Calculated properties

La$_{8}$As$_{3}$NTe$_{4}$ (space group R$\bar{3}$m, rhombohedral) / r2SCAN+rVV10 / ratio of absorption cross-section to particle volume for a small sphere suspended in water at wavelengths of 400 to 700 nm 7.7 μm²/μm³ / ratio of absorption cross-section to particle volume for a small sphere suspended in water at wavelengths of 700 to 1350 nm 14 μm²/μm³
BaYPd$_{4}$In$_{2}$ (space group P$\bar{6}$m2, hexagonal) / DFT-r2SCAN / ratio of absorption cross-section to particle volume for a small sphere suspended in water at wavelengths of 400 to 700 nm 29 μm²/μm³ / ratio of absorption cross-section to particle volume for a small sphere suspended in water at wavelengths of 700 to 1350 nm 5.0 μm²/μm³
Ca$_{2}$NbIr$_{3}$ (space group P6$_{3}$/mmc, hexagonal) / DFT-r2SCAN / ratio of absorption cross-section to particle volume for a small sphere suspended in water at wavelengths of 400 to 700 nm 13 μm²/μm³ / ratio of absorption cross-section to particle volume for a small sphere suspended in water at wavelengths of 700 to 1350 nm 4.9 μm²/μm³
ThB12 (space group Fm-3m) / DFT-r2SCAN / ratio of absorption cross-section to particle volume for a small sphere suspended in water at wavelengths of 400 to 700 nm 15 μm²/μm³ / ratio of absorption cross-section to particle volume for a small sphere suspended in water at wavelengths of 700 to 1350 nm 15 μm²/μm³
TaPd$_{6}$Au (space group P4/mmm, tetragonal) / DFT-r2SCAN / ratio of absorption cross-section to particle volume for a small sphere suspended in water at wavelengths of 400 to 700 nm 10 μm²/μm³ / ratio of absorption cross-section to particle volume for a small sphere suspended in water at wavelengths of 700 to 1350 nm 3.3 μm²/μm³
Ag$_{7}$Au$_{5}$ (space group Pmm2, orthorhombic) / DFT-r2SCAN / ratio of absorption cross-section to particle volume for a small sphere suspended in water at wavelengths of 400 to 700 nm 43 μm²/μm³ / ratio of absorption cross-section to particle volume for a small sphere suspended in water at wavelengths of 700 to 1350 nm 0.65 μm²/μm³
CaIr$_{2}$Zn$_{3}$ (space group P6/mmm, hexagonal) / DFT-r2SCAN / ratio of absorption cross-section to particle volume for a small sphere suspended in water at wavelengths of 400 to 700 nm 25 μm²/μm³ / ratio of absorption cross-section to particle volume for a small sphere suspended in water at wavelengths of 700 to 1350 nm 3.2 μm²/μm³
Ni$_{2}$PtGe (space group I4/mcm, tetragonal) / DFT-r2SCAN / ratio of absorption cross-section to particle volume for a small sphere suspended in water at wavelengths of 400 to 700 nm 14 μm²/μm³ / ratio of absorption cross-section to particle volume for a small sphere suspended in water at wavelengths of 700 to 1350 nm 2.6 μm²/μm³
VMo4Al (space group C2/m) / DFT-r2SCAN / ratio of absorption cross-section to particle volume for a small sphere suspended in water at wavelengths of 400 to 700 nm 9.0 μm²/μm³ / ratio of absorption cross-section to particle volume for a small sphere suspended in water at wavelengths of 700 to 1350 nm 3.3 μm²/μm³
Sc2HfZr (space group Pmm2) / DFT-r2SCAN / ratio of absorption cross-section to particle volume for a small sphere suspended in water at wavelengths of 400 to 700 nm 20 μm²/μm³ / ratio of absorption cross-section to particle volume for a small sphere suspended in water at wavelengths of 700 to 1350 nm 5.1 μm²/μm³
Ti$_{2}$VAl (space group P4/mmm, tetragonal) / DFT-r2SCAN / ratio of absorption cross-section to particle volume for a small sphere suspended in water at wavelengths of 400 to 700 nm 11 μm²/μm³ / ratio of absorption cross-section to particle volume for a small sphere suspended in water at wavelengths of 700 to 1350 nm 4.3 μm²/μm³
ScCu$_{3}$Zn$_{2}$ (space group P6$_{3}$/mmc, hexagonal) / DFT-r2SCAN / ratio of absorption cross-section to particle volume for a small sphere suspended in water at wavelengths of 400 to 700 nm 24 μm²/μm³ / ratio of absorption cross-section to particle volume for a small sphere suspended in water at wavelengths of 700 to 1350 nm 3.8 μm²/μm³
ScZrN2 (space group P4/mmm) / DFT-r2SCAN / ratio of absorption cross-section to particle volume for a small sphere suspended in water at wavelengths of 400 to 700 nm 41 μm²/μm³ / ratio of absorption cross-section to particle volume for a small sphere suspended in water at wavelengths of 700 to 1350 nm 3.4 μm²/μm³
Pd$_{7}$Sb$_{3}$ (space group C2/m, monoclinic) / DFT-r2SCAN / ratio of absorption cross-section to particle volume for a small sphere suspended in water at wavelengths of 400 to 700 nm 21 μm²/μm³ / ratio of absorption cross-section to particle volume for a small sphere suspended in water at wavelengths of 700 to 1350 nm 5.5 μm²/μm³
CaHfRh (space group P4/nmm) / DFT-r2SCAN / ratio of absorption cross-section to particle volume for a small sphere suspended in water at wavelengths of 400 to 700 nm 19 μm²/μm³ / ratio of absorption cross-section to particle volume for a small sphere suspended in water at wavelengths of 700 to 1350 nm 5.3 μm²/μm³
Mg$_{2}$Pt$_{2}$Zn (space group Immm, orthorhombic) / DFT-r2SCAN / ratio of absorption cross-section to particle volume for a small sphere suspended in water at wavelengths of 400 to 700 nm 20 μm²/μm³ / ratio of absorption cross-section to particle volume for a small sphere suspended in water at wavelengths of 700 to 1350 nm 8.6 μm²/μm³
Cu$_{8}$Au$_{4}$In (space group Pmm2, orthorhombic) / DFT-r2SCAN / ratio of absorption cross-section to particle volume for a small sphere suspended in water at wavelengths of 400 to 700 nm 23 μm²/μm³ / ratio of absorption cross-section to particle volume for a small sphere suspended in water at wavelengths of 700 to 1350 nm 3.4 μm²/μm³
Sr$_{3}$ZnGa (space group Cmcm, orthorhombic) / r2SCAN+rVV10 / ratio of absorption cross-section to particle volume for a small sphere suspended in water at wavelengths of 400 to 700 nm 36 μm²/μm³ / ratio of absorption cross-section to particle volume for a small sphere suspended in water at wavelengths of 700 to 1350 nm 6.7 μm²/μm³
TaP$_{2}$Se$_{6}$ (space group R3, rhombohedral) / r2SCAN+rVV10 / ratio of absorption cross-section to particle volume for a small sphere suspended in water at wavelengths of 400 to 700 nm 12 μm²/μm³ / ratio of absorption cross-section to particle volume for a small sphere suspended in water at wavelengths of 700 to 1350 nm 2.7 μm²/μm³
Ba2Zn2Al (space group C2/m) / DFT-r2SCAN / ratio of absorption cross-section to particle volume for a small sphere suspended in water at wavelengths of 400 to 700 nm 23 μm²/μm³ / ratio of absorption cross-section to particle volume for a small sphere suspended in water at wavelengths of 700 to 1350 nm 7.8 μm²/μm³
Ti4MnRh5 (space group P4/mmm) / DFT-r2SCAN / ratio of absorption cross-section to particle volume for a small sphere suspended in water at wavelengths of 400 to 700 nm 9.8 μm²/μm³ / ratio of absorption cross-section to particle volume for a small sphere suspended in water at wavelengths of 700 to 1350 nm 6.2 μm²/μm³
MgIn$_{8}$Sn$_{2}$ (space group C2/m, monoclinic) / DFT-r2SCAN / ratio of absorption cross-section to particle volume for a small sphere suspended in water at wavelengths of 400 to 700 nm 8.2 μm²/μm³ / ratio of absorption cross-section to particle volume for a small sphere suspended in water at wavelengths of 700 to 1350 nm 2.2 μm²/μm³
eta-carbide W$_{4}$Ni$_{2}$C / DFT-r2SCAN / ratio of absorption cross-section to particle volume for a small sphere suspended in water at wavelengths of 400 to 700 nm 10 μm²/μm³ / ratio of absorption cross-section to particle volume for a small sphere suspended in water at wavelengths of 700 to 1350 nm 3.8 μm²/μm³
Mg5Cu6Al (space group Immm) / DFT-r2SCAN / ratio of absorption cross-section to particle volume for a small sphere suspended in water at wavelengths of 400 to 700 nm 11 μm²/μm³ / ratio of absorption cross-section to particle volume for a small sphere suspended in water at wavelengths of 700 to 1350 nm 3.8 μm²/μm³